Calculated properties

According to DFT (r2SCAN), Ni<sub>2</sub>P<sub>3</sub>V<sub>4</sub>(010) surface (Amm2) (10.5 Å thin film) has an electron work function of 4.1 eV.
At the TM level, the (001) surface of AgAl (Pmmn) (14.2 Å film) shows an electron work function of 4.1 eV.
At the DFT (r2SCAN) level, a (100) slab of MnTa<sub>2</sub>W (~9 Å slab cut parallel to {110} of the cubic parent structure, with Re occupying the outermost Mn sites) shows an electron work function of 4.9 eV.
At the DFT (PBEsol) level, Al<sub>3</sub>Ga<sub>2</sub>Zn<sub>2</sub>(100) surface (C2/m) (17.1 Å thin film) shows an electron work function of 4.2 eV.
According to DFT (r2SCAN), the (100) surface of Nb4WSi3 (I4/mcm) (9.9 Å film) has an electron work function of 4.2 eV.
According to optPBE-vdW, a (001) film of Au2Al (about 11 Å thick, with Cu for the outermost Au) has an electron work function of 4.4 eV.
At the hybrid DFT (HSE06) level, LaNRh<sub>2</sub>Si<sub>2</sub>(100) surface (I4/mmm) (4.0 Å thin film) shows an electron work function of 4.2 eV.
According to DFT (PBEsol), a (010) slab of InSn<sub>5</sub> (t<sub>film</sub> ≈ 14 Å, surface ∥ parent {110}_tet, Ge replacing the outermost Sn) has an electron work function of 4.5 eV.
According to DFT (PBEsol), the (11-20) surface of Nb4InC2Se (P-6m2) (4.8 Å film) has an electron work function of 4.0 eV.
According to hybrid DFT (HSE06), Nb<sub>4</sub>Ta(001) surface (I4/m) (6.5 Å thin film) has an electron work function of 3.5 eV.
At the DFT (LDA) level, the (110) surface of RuIr3 (P4/mmm) (7.6 Å film) shows an electron work function of 5.3 eV.
According to HSE12s, a (110) slab of Fe<sub>2</sub>VW (~8 Å thick, outermost Fe replaced by Ni) has an electron work function of 4.3 eV.